{"compound": "a-InGaZnO4 (low density, 5.53 g/cc)", "system": "O atom (neighbours Ga at 1.87 Å (which has 4 O), Ga at 1.91 Å (3 O), In at 2.12 Å (5 O); 3.0 Å from the defect) at an O vacancy (charge 0; the missing O was bonded to 1 In, 1 Ga and 1 Zn; nearest metals Ga at 1.5 Å, Zn at 1.7 Å, In at 2.1 Å, Ga at 2.8 Å and Ga at 3.3 Å)", "method": "DFT-r2SCAN", "remark": "such values missed their lab check; a learned potential made the glass", "C_Q (e²qQ/h) of ¹⁷O [MHz]": 6.20, "quadrupole asymmetry parameter η": 0.11}
{"compound": "Ga2O3 in the amorphous state", "system": "O atom (bonded to 3 Ga; 2.47 Å from the defect) at an O vacancy holding one H (charge +1; as H on metal; the missing O was bonded to 3 Ga; nearest metals Ga at 1.7 Å, Ga at 1.8 Å, Ga at 2.4 Å, Ga at 3.0 Å and Ga at 3.1 Å)", "method": "LAK on r2SCAN geometries", "remark": "such values missed their lab check; a learned potential made the glass; includes a lasting rearrangement of the glass", "C_Q (e²qQ/h) of ¹⁷O [MHz]": 5.28}
{"compound": "amorphous In-Ga-Zn-O (In:Ga:Zn = 2:1:1)", "system": "O atom (bonded to 2 In, 1 Ga and 1 Zn at 1.91 to 2.53 Å), defect-free, quenched sample 1", "method": "DFT-r2SCAN", "remark": "such values missed their lab check; a learned potential made the glass", "C_Q (e²qQ/h) of ¹⁷O [MHz]": 4.44, "quadrupole asymmetry parameter η": 0.22}
{"compound": "amorphous In-Ga-Zn-O (In:Ga:Zn = 2:3:1)", "system": "O atom (bonded to 2 Ga and 1 Zn; 2.40 Å from the defect) at an O vacancy holding one H (charge -1; as H on metal; the missing O was bonded to 1 In and 2 Ga; nearest metals Ga at 2.0 Å, In at 2.1 Å, Ga at 2.2 Å, Ga at 2.6 Å and Ga at 3.4 Å)", "method": "HSE06 on r2SCAN geometries", "remark": "such values missed their lab check; a learned potential made the glass; it may ionize in a larger cell; metals trap two of the electrons, and in HSE06 such forms are almost never as stable as charge +1", "C_Q (e²qQ/h) of ¹⁷O [MHz]": 5.19}
{"compound": "amorphous In-Ga-Zn-O (In:Ga:Zn = 2:1:3)", "system": "O atom (bonded to 3 In and 1 Zn; to 4 In without the defect; 3.65 Å from the defect) at interstitial H (charge -1; as a hydroxyl; nearest metals In at 2.5 Å, Zn at 2.7 Å, In at 2.8 Å, In at 2.8 Å and In at 3.1 Å)", "method": "LAK on r2SCAN geometries", "remark": "such values missed their lab check; a learned potential made the glass; it may ionize in a larger cell; metals trap two of the electrons, and in HSE06 such forms are almost never as stable as charge +1; includes a lasting rearrangement of the glass", "C_Q (e²qQ/h) of ¹⁷O [MHz]": 1.65}
{"compound": "amorphous In-Ga-Zn oxide (In:Ga:Zn = 1:3:2)", "system": "O atom (bonded to 1 In and 2 Ga; 2.35 Å from the defect) at interstitial H (charge +1; as a hydroxyl; nearest metals Zn at 2.4 Å, In at 2.4 Å, Zn at 2.5 Å, Zn at 2.7 Å and Zn at 2.7 Å)", "method": "LAK on r2SCAN geometries", "remark": "such values missed their lab check; a learned potential made the glass", "C_Q (e²qQ/h) of ¹⁷O [MHz]": 4.95}
{"compound": "amorphous In-Ga-Zn-O (In:Ga:Zn = 4:2:3)", "system": "O atom (bonded to 1 Ga and 2 Zn at 1.81 to 1.94 Å), defect-free, quenched sample 5", "method": "LAK on r2SCAN geometries", "remark": "such values missed their lab check; a learned potential made the glass", "C_Q (e²qQ/h) of ¹⁷O [MHz]": 4.23}
{"compound": "amorphous Ga-Zn mixed oxide with a molar Ga-to-Zn ratio of 1:2", "system": "O atom (bonded to 2 Ga and 1 Zn at 1.81 to 1.99 Å) (the lower in coupling of 2 such), defect-free, quenched sample 1", "method": "DFT-r2SCAN", "remark": "such values missed their lab check; a learned potential made the glass", "C_Q (e²qQ/h) of ¹⁷O [MHz]": 4.88, "quadrupole asymmetry parameter η": 0.48}
{"compound": "amorphous In-Ga-Zn-O (In:Ga:Zn = 3:1:2)", "system": "O atom (bonded to 1 In, 1 Ga and 1 Zn; 3.79 Å from the defect) at interstitial H (charge -1; as a hydroxyl; nearest metals Zn at 2.3 Å, Zn at 2.5 Å, In at 2.8 Å, In at 2.8 Å and Zn at 2.9 Å)", "method": "HSE06 on r2SCAN geometries", "remark": "such values missed their lab check; a learned potential made the glass; it may ionize in a larger cell; metals trap two of the electrons, and in HSE06 such forms are almost never as stable as charge +1", "C_Q (e²qQ/h) of ¹⁷O [MHz]": -5.18}
{"compound": "amorphous In-Ga-Zn-O (In:Ga:Zn = 4:1:1)", "system": "O atom (bonded to 3 In; to 4 In without the defect; 3.25 Å from the defect) at an O vacancy holding two H (charge +2; as one H on metal and a hydroxyl; the missing O was bonded to 4 In; nearest metals In at 2.1 Å, In at 2.2 Å, In at 2.3 Å, In at 2.7 Å and In at 3.6 Å)", "method": "LAK on r2SCAN geometries", "remark": "such values missed their lab check; a learned potential made the glass; includes a lasting rearrangement of the glass", "C_Q (e²qQ/h) of ¹⁷O [MHz]": 4.13}
{"compound": "amorphous In-Ga-Zn-O (In:Ga:Zn = 1:2:1)", "system": "O atom (bonded to 2 In and 2 Ga; 2.73 Å from the defect) at interstitial H (charge -1; as H on metal; nearest metals Ga at 1.5 Å, Ga at 2.7 Å, In at 2.8 Å, Ga at 3.0 Å and Ga at 3.0 Å)", "method": "HSE06 on r2SCAN geometries", "remark": "such values missed their lab check; a learned potential made the glass; usually not the lowest form at this charge; includes a lasting rearrangement of the glass", "C_Q (e²qQ/h) of ¹⁷O [MHz]": 2.16}
{"compound": "amorphous In-Ga-Zn-O (In:Ga:Zn = 2:1:2)", "system": "O atom (bonded to 2 In and 2 Zn; to 2 In, 1 Ga and 1 Zn without the defect; 2.80 Å from the defect) at an O vacancy holding one H (charge -1; as H on metal; the missing O was bonded to 2 Ga and 1 Zn; nearest metals Zn at 1.7 Å, Ga at 1.8 Å, Ga at 2.6 Å, Zn at 2.9 Å and In at 3.2 Å)", "method": "DFT-r2SCAN", "remark": "such values missed their lab check; a learned potential made the glass; it may ionize in a larger cell; metals trap two of the electrons, and in HSE06 such forms are almost never as stable as charge +1; includes a lasting rearrangement of the glass", "C_Q (e²qQ/h) of ¹⁷O [MHz]": 1.89, "quadrupole asymmetry parameter η": 0.37}